| formula | case | method | remark | T_low of the atomic layer deposition window, scanned from 50 to 400 °C [°C] |
|---|---|---|---|---|
| thermal ALD of Mo on Mo(110) from MoCp(CO)2(NO), then O3, then H2 | doses: 10 Pa for 2 s then 100 Pa for 10 s then 100 Pa for 10 s, with 5 s purges | a mean-field microkinetic model on r²SCAN+rVV10//rev-vdW-DF2 (worse than guessing on published processes) | this model missed its lab check; the model has no sink for the precursor's carbon, so any that stays limits growth; saturation is unsure, as dense layers rebuild the surface | 325 |
| thermal ALD of Ru on Ru(0001) from Ru(trimethylenemethane)(CO)3, followed by O2 | doses: 10 Pa for 2 s then 100 Pa for 10 s, with 5 s purges, tmm: trimethylenemethane | a mean-field microkinetic model on RPBE//rev-vdW-DF2 (worse than guessing on published processes) | this model missed its lab check; the model has no sink for the precursor's carbon, so any that stays limits growth | 150 |
| thermal ALD of Rh on Rh(111) from RhCp(CO)2, then H2 | doses: 10 Pa for 2 s then 100 Pa for 10 s, with 5 s purges | a mean-field microkinetic model on rev-vdW-DF2 (worse than guessing on published processes) | this model missed its lab check; the model has no sink for the precursor's carbon, so any that stays limits growth; the precursor may go on decomposing, so the real window may end far lower; the film may be impure; the window has gaps | 100 |
| Ir(acac)(CO)2/O3/H2 thermal ALD process for Ir on Ir(211) | doses: 10 Pa for 2 s then 100 Pa for 10 s then 100 Pa for 10 s, with 5 s purges, acac: acetylacetonate | a mean-field microkinetic model on rev-vdW-DF2 (worse than guessing on published processes) | this model missed its lab check; every site acts as a step edge in the model; the precursor already loosens a ligand as it lands; the model has no sink for the precursor's carbon, so any that stays limits growth; the precursor may go on decomposing, so the real window may end far lower; the film may be impure | 150 |